DFT (r2SCAN) predicts that the HfPdAu2(021) surface [Pmmn, #59] has a work function φ of 4.60 eV.
DFT (r2SCAN) gives the Hf5Zn3(104) surface [P4/mmm, #123] a work function φ of 4.35 eV.